Calculated properties

According to HSE06, nitrogen vacancy near the interface of (0001)-oriented GaN with HfO2 (0.9 Å into the GaN from interface 2, the N face, (000-1), of GaN against HfO2, at a site bonded to 3 Ga + 1 Hf) (remark: one site in one model; the defect moves or rebonds away from this site) has a net spin moment of the cell at charge +2 of 1 Bohr magnetons, a closest Ga···Hf approach across the vacancy at charge state +2 of 3.24 Å and a largest Hirshfeld-projected spin on any one atom, an Hf atom, charge state +2 of 0.37 Bohr magnetons. According to r²SCAN, vacancy-mediated Mo diffusion in iridium monosilicide (IrSi) in Pnma, #62 (on Ir's site, paired with a vacancy of Ir, axes b < a < c) (remark: this method missed its lab check; an upper bound) has an Ea for diffusion at constant cv of 2.69 eV.